| Compound | Symmetry | Case | Theory | Remark | Highest phonon wavenumber at q = 0 (without LO–TO splitting) [cm^-1] |
|---|---|---|---|---|---|
| TiRh₂Al₃ | P4/mmm, #123 | +0.75% isotropic strain within the (001) plane | PET-OMat-S (machine-learned potential) | without LO-TO splitting | 364 |
| La₃In₂ | Immm, #71 | (010) plane strained biaxially by -3.6%, remaining dimensions unchanged | PET-OMAD-S (machine-learned potential) | without LO-TO splitting | 172 |
| In3Ga2AlAs6 | Pmm2 | - | r2SCAN meta-GGA | without LO-TO splitting | 363 |
| SrLiBi | I4₁md, #109 | - | r2SCAN meta-GGA | without LO-TO splitting | 382 |
| Al₃PAsSb | C222₁, #20 | - | DFT (PBEsol) | without LO-TO splitting | 414 |
| MgHfPtZn | F4̄3m, #216 | -0.75% isotropic strain within the (001) plane | MACE-MPA-0 (machine-learned potential) | without LO-TO splitting | 261 |
| Ti6AgSn | P-6m2 | - | DFT (PBEsol) | without LO-TO splitting | 265 |
| SrCuP | P6₃/mmc, #194 | keeping the BaCuP lattice | HSE06 hybrid DFT | without LO-TO splitting | 205 |